First-principles data

A top Al atom (originally bonded to 3 O) carrying 1 hfac (the surface has 1 H on its O atoms) on a-Al2O3 surface, no adsorbates (1.11 nm² slab cell) was studied in r²SCAN+rVV10 (remark: one patch of a glass that a learned potential made), where its atoms-in-molecules (AIM) Bader charge of Al equals 2.59 e, its combined Bader charge of the ligands equals -0.93 e, its Δz of the Al atom (positive outward) equals 0.35 Å, its smallest bond length linking the aluminum atom to the surface equals 1.70 Å and its number of surface bonds retained by the Al atom equals 3.